monoclinic LaTa$_2$NbN$_6$ (No. 14) / HSE / theoretical smallest direct band-gap energy E$_g$,dir 2.31 eV / ρ$_{calc}$ 8.70 g/cc
monoclinic Na$_4$Li$_8$Sn$_3$Te$_2$S$_{10}$ (No. 5) / HSEsol / theoretical smallest direct band-gap energy E$_g$,dir 1.68 eV / ρ$_{calc}$ 2.91 g/cc
tetragonal Sr$_3$PbSe$_4$ (No. 139) / HSE / theoretical smallest direct band-gap energy E$_g$,dir 2.14 eV / theoretical SOC-corrected band gap 1.43 eV
alpha-quartz-type boron phosphate / HSE / theoretical smallest direct band-gap energy E$_g$,dir 9.49 eV
orthorhombic Rb$_3$LiGe$_2$Si$_2$ (No. 62) / HSE / theoretical smallest direct band-gap energy E$_g$,dir 1.87 eV / theoretical SOC-corrected band gap 1.87 eV
orthorhombic CrSeAt (No. 59) / HSE / theoretical smallest direct band-gap energy E$_g$,dir 0.75 eV
Sr2GeO3 (P63) / r²SCAN / theoretical smallest direct band-gap energy E$_g$,dir 3.27 eV
triclinic BaBiCuF$_7$ (No. 2) / r²SCAN / theoretical smallest direct band-gap energy E$_g$,dir 1.89 eV
cubic ReTeS (No. 216) / r2SCAN+rVV10 / theoretical smallest direct band-gap energy E$_g$,dir 0.78 eV
monoclinic Fe$_8$Ti$_3$O$_{16}$ (No. 10) / r2SCAN+U / theoretical smallest direct band-gap energy E$_g$,dir 1.15 eV
orthorhombic iron(III) selenide (Fe$_2$Se$_3$) (No. 44) / HSE / theoretical smallest direct band-gap energy E$_g$,dir 1.80 eV
trigonal Be$_3$WMo$_2$N$_6$ (No. 156) / HSE / theoretical smallest direct band-gap energy E$_g$,dir 1.82 eV